Computed values

r2SCAN+SOC predicts that holes in Tl2PbCr2O8 (R-3m) has a thermoelectric power at 900 K and a carrier density of 1e+18 cm⁻³ of 800 μV K⁻¹, a thermoelectric power at 900 K and a carrier density of 1e+19 cm⁻³ of 602 μV K⁻¹, a thermoelectric power at 900 K and a carrier density of 1e+20 cm⁻³ of 403 μV K⁻¹ and a thermoelectric power at 900 K and a carrier density of 1e+21 cm⁻³ of 204 μV K⁻¹.

HSE06+SOC gives holes in AuGeAs (C2) a thermoelectric power at 300 K and a carrier density of 1e+18 cm⁻³ of 428 μV K⁻¹, a thermoelectric power at 300 K and a carrier density of 1e+19 cm⁻³ of 240 μV K⁻¹, a thermoelectric power at 300 K and a carrier density of 1e+20 cm⁻³ of 96 μV K⁻¹ and a thermoelectric power at 300 K and a carrier density of 1e+21 cm⁻³ of 40 μV K⁻¹.

HSE06 gives C7H3KN2O6 (C2/c) an electronic contribution to the dielectric constant of 2.67, a refractive index n of 1.63, a Δn of 0.348, a below-gap reflectance of 0.058 and an electronic polarizability volume of 18.4 Å³ per formula unit.

r2SCAN+SOC gives electrons in Ba2SnSe2S2 (P21/m) a thermoelectric power at 300 K and a carrier density of 1e+18 cm⁻³ of -409 μV K⁻¹, a thermoelectric power at 300 K and a carrier density of 1e+19 cm⁻³ of -221 μV K⁻¹, a thermoelectric power at 300 K and a carrier density of 1e+20 cm⁻³ of -92 μV K⁻¹ and a thermoelectric power at 300 K and a carrier density of 1e+21 cm⁻³ of -43 μV K⁻¹.

HSE06+SOC gives MgPt3O6 (Cmmm) an equilibrium electron-hole pair density of the undoped crystal at 600 K of 4.4e+15 cm^-3 and an equilibrium electron-hole pair density of the undoped crystal at 900 K of 3.7e+17 cm^-3.

r2SCAN gives gallium sesquisulfide (Imm2) (remark: signs depend on the cell's orientation) a piezoelectric modulus d15 of 9.5 pC/N, a piezoelectric modulus d24 of 9.1 pC/N, a piezoelectric modulus d31 of 1.1 pC/N, a piezoelectric modulus d32 of 1.0 pC/N and a piezoelectric modulus d33 of -2.2 pC/N.

r2SCAN+SOC gives electrons in Cu2MgSnTe4 (I-42m) (remark: The undoped crystal's own electrons and holes change the coefficient by 10 μV/K or more up to 10¹⁹ per cm³ at 600 K and up to 10²⁰ at 900 K, and the second set's often at heavier doping and lower temperature too. Those values hang on the gap, and on giving electrons and holes the same relaxation time. r2SCAN usually makes a gap too narrow. HSE06 gives these bands a gap of 0.75 eV) a thermoelectric power at 300 K and a carrier density of 1e+18 cm⁻³ of -387 μV K⁻¹, a thermoelectric power at 300 K and a carrier density of 1e+19 cm⁻³ of -207 μV K⁻¹, a thermoelectric power at 300 K and a carrier density of 1e+20 cm⁻³ of -74 μV K⁻¹ and a thermoelectric power at 300 K and a carrier density of 1e+21 cm⁻³ of -36 μV K⁻¹.

r2SCAN predicts that BaSi7P10 (P1) (absolute temperature 600 K) has a median phonon mean free path for heat conduction of 31 nm, a median phonon group velocity (heat-carrying modes) of 3.1 km s⁻¹ and a median lifetime of heat-carrying phonons of 9.1 ps.